DFT results

Within WC, geikielite (magnesium titanate) (remark: doubtful) is found to have a mh* (harmonic average over directions) of 2.232 m_e. tetragonal BaO6SrZr2 (P4/mmm) (-2.4% (110) biaxial strain, out-of-plane dimension fixed) was studied in DFT-PBE, where its mh* (harmonic average over directions) equals 1.237 m_e and its avg. in-plane stress (+ = tension) equals -9.794 GPa. Within GFN1-xTB (tight binding), a freestanding sheet of ordered WS1.5Se0.5 (biaxially strained in plane by +1%) (remark: doubtful) is found to have a mh* (harmonic average over directions) of 1.174 m_e. Within revPBE+D3, CdZn2Te3 (C2221) (+0.75% biaxial strain in the (100) plane) is found to have a mh* (harmonic average over directions) of 0.217 m_e, an E_strain of 0.459 meV atom⁻¹ and an avg. in-plane stress (+ = tension) of 0.308 GPa. monoclinic ordered CdTe0.5Se0.5 (Cm) (-1.5% [010] uniaxial strain) was studied in DFT-PBE, where its mh* (harmonic average over directions) equals 0.139 m_e, its E_strain equals 0.991 meV atom⁻¹ and its stress along the uniaxial loading direction (positive for tension) equals -0.609 GPa. Within DFT (r2SCAN), orthorhombic O9Pb3Sn2Zr (Pmm2) is found to have a mh* (harmonic average over directions) of 0.779 m_e. orthorhombic Ba3O9SnTi2 (Cmmm) (-1.2% [100] uniaxial strain) was studied in r2SCAN+D3(BJ)-ATM (remark: doubtful), where its mh* (harmonic average over directions) equals 1.194 m_e. Within DFT-PBEsol, tetragonal O6PdSr2Te (I4/m) is found to have a mh* (harmonic average over directions) of 1.269 m_e. Within DFT-PBEsol, orthorhombic Hf3O8Sn (Immm) is found to have a mh* (harmonic average over directions) of 1.812 m_e. Within DFT-PBEsol, rock-salt KCl (Fm-3m) is found to have a mh* (harmonic average over directions) of 1.589 m_e. monoclinic F5MgSb (P21/c) was studied in DFT (r2SCAN) (remark: doubtful), where its mh* (harmonic average over directions) equals 3.089 m_e. trigonal Br2CaH12O6 (P321) (+1% [0001] uniaxial strain) was studied in DFT-PBE, where its mh* (harmonic average over directions) equals 1.381 m_e. rhombohedral F4NaSc (R-3m) was studied in DFT-PBEsol (remark: doubtful), where its mh* (harmonic average over directions) equals 2.658 m_e. Within r2SCAN+rVV10, trigonal HfS3Se3Zr2 (P3m1) is found to have a mh* (harmonic average over directions) of 0.327 m_e. Within DFT (r2SCAN), Ba2LaTaO6 (R-3) (+4.5% biaxial strain in the (0001) plane, other dimensions held) (remark: doubtful) is found to have a mh* (harmonic average over directions) of 2.773 m_e. Within r2SCAN+rVV10, SbSI (Pnma) (remark: doubtful) is found to have a mh* (harmonic average over directions) of 0.599 m_e. In8P3As5 (Amm2) was studied in SCAN (remark: doubtful: the gap is so narrow that the bands may be inverted), where its mh* (harmonic average over directions) equals 0.052 m_e. Within mBJ, trigonal BaO9Sr2Ti3 (P-3m1) is found to have a mh* (harmonic average over directions) of 1.365 m_e. orthorhombic Al3AsP2 (Imm2) was studied in DFT-PBE, where its mh* (harmonic average over directions) equals 0.309 m_e, its VRH shear modulus G equals 45.92 GPa, its VRH Young's modulus equals 114.8 GPa, its polycrystalline Poisson's ratio ν (Hill average) equals 0.249 and its HV (empirical estimate) equals 6.933 GPa. monoclinic CuF4Na2 (P21/c) was studied in SCAN (remark: doubtful), where its mh* (harmonic average over directions) equals 9.095 m_e. monoclinic GeO8Si2Zr (Pm) was studied in DFT-PBE, where its mh* (harmonic average over directions) equals 1.750 m_e. Sr4IBr7 (Cm) was studied in DFT (r2SCAN) (remark: doubtful), where its mh* (harmonic average over directions) equals 2.302 m_e. Within DFT-PBE, orthorhombic KO6ScTi2 (Amm2) is found to have a mh* (harmonic average over directions) of 1.732 m_e. monoclinic Ge3N8SiSn2 (Cm) (under uniaxial strain of +2.4% in the [001] direction, other dimensions fixed) was studied in PW91, where its mh* (harmonic average over directions) equals 0.835 m_e. orthorhombic O8SiZr3 (Pmm2) was studied in revPBE (remark: doubtful), where its mh* (harmonic average over directions) equals 1.500 m_e. monoclinic BST50 (BaSrTi2O6) (Pm) (-1.5% [100] uniaxial strain) was studied in LDA+U (remark: doubtful), where its mh* (harmonic average over directions) equals 1.226 m_e. Li2CO3 (C2/m) was studied in DFT-PBE (remark: doubtful), where its mh* (harmonic average over directions) equals 2.377 m_e. monoclinic Hf2N2O (Cc) was studied in GLLB-SC, where its mh* (harmonic average over directions) equals 1.406 m_e. Within DFT-PBE, ScGaO3 (Cm) (-1.6% biaxial strain in the (010) plane) (remark: doubtful) is found to have a mh* (harmonic average over directions) of 2.255 m_e. Within mBJ, rhombohedral LiNaO6Ta2 (R3) is found to have a mh* (harmonic average over directions) of 3.640 m_e. GaTaC2 (P63mc) was studied in DFT-PBEsol (remark: doubtful), where its mh* (harmonic average over directions) equals 5.259 m_e. tetragonal N2ScY (P4/mmm) was studied in LAK, where its mh* (harmonic average over directions) equals 0.379 m_e.